Computed values

Within DFT-PBEsol, Ta2WRu in P4/mmm, tetragonal is found to have an elastic constant C33 of 452.5 GPa, an elastic constant C44 of 97.78 GPa, a Drude plasma energy (mean over directions) of 4.257 eV, a Drude plasma energy (in the basal plane) of 4.356 eV, a Drude plasma energy (along c) of 4.051 eV and a resistivity times mean free path, ρλ (mean over directions) of 15.86 10⁻¹⁶ Ω m².
Within PET-OMAD-S (machine-learned potential), SnSiGe2 in P-4m2, tetragonal is found to have an elastic constant C44 of 35.88 GPa, a Poisson's ratio (Hill average) of 0.295, a Vickers hardness (empirical estimate) of 4.289 GPa, a longitudinal speed of sound in a polycrystal of 4.455 km/s, a transverse speed of sound in a polycrystal of 2.402 km/s and an elastic Debye temperature of 274.4 K.
Within MS2, TaTiWC3 in I4mm is found to have a density of states within about 0.2 eV of the Fermi level of 0.298 states/eV per atom.
AlB2N2P in I-4m2, tetragonal was studied in DFT-PBEsol, where its transverse speed of sound in a polycrystal equals 7.197 km/s and its elastic Debye temperature equals 1124 K.
Ta2VN3 in P-62m was studied in DFT-r2SCAN, where its resistivity times mean free path, ρλ (in the basal plane) equals 29.29 10⁻¹⁶ Ω m², its resistivity times mean free path, ρλ (along c) equals 29.06 10⁻¹⁶ Ω m², its Poisson's ratio (Hill average) equals 0.254, its longitudinal speed of sound in a polycrystal equals 7.051 km/s, its transverse speed of sound in a polycrystal equals 4.047 km/s and its elastic Debye temperature equals 605.4 K.
NaLaO2 in R-3m, rhombohedral was studied in DFT-PBEsol, where its density equals 5.065 g/cm³, its mean distance to the nearest neighbour equals 2.472 Å, its lattice constant a equals 3.645 Å, its lattice constant c equals 16.57 Å and its mean distance from the Na site to its 6 nearest neighbours equals 2.622 Å.
GaB2As2Sb in I-4m2, tetragonal was studied in DFT-r2SCAN, where its formation energy equals 0.06 eV per atom.
When HfH2 (I4/mmm) is measured, the formation enthalpy is -133 kJ/mol (298 K). ε-HfH2 in I4/mmm was studied in DFT (LDA), where its formation energy equals -0.77 eV per atom.